DFT results

## CsRbSbF5 (Amm2), -0.8% biaxial strain in the (100) plane
HSE06 results
computed band gap: 6.14 eV

## Li2ZnSnSe2Te2 (C2), on the lattice of Li2CdSnSe2Te2
HSE06 results
computed band gap: 1.57 eV

## Tl2HfBr2I4 (#12)
HSE06 results
computed band gap: 3.01 eV

## Au2Al3 (#164), at the lattice parameters of Pt2Al3
HSE06 results
computed band gap: 0.00 eV

## MgRhCuGa (#47)
r²SCAN+SOC results
computed band gap: 0.00 eV

## CPb3 (#156)
r2SCAN results
computed band gap: 0.00 eV

## Ca3MgO4 (#65), +0.8% [001] uniaxial strain
PBEsol results
computed band gap: 3.84 eV

## K3In2Br5 (#139)
mBEEF results
computed band gap: 2.50 eV

## Mg2Hg2S2SeTe (#8)
HISS results
computed band gap: 1.26 eV

## TaRuNiCu (#2)
HSE06 results
computed band gap: 0.00 eV

## SrGaAlS4 (P4/nbm)
HSE06 results
computed band gap: 3.75 eV

## In2SnS (#122)
optB88-vdW results
computed band gap: 0.00 eV

## Hf4O (#221)
sX-LDA results
computed band gap: 0.00 eV

## SrBi2HfO6 (#146), at 6 GPa
HSE06 results
computed band gap: 4.19 eV

## Mg2Zr2Au2AgZn (P-4m2)
r²SCAN+SOC results
computed band gap: 0.00 eV

## RuIn3 (#136), -2.4% (110) biaxial strain
HSE06 results
computed band gap: 0.42 eV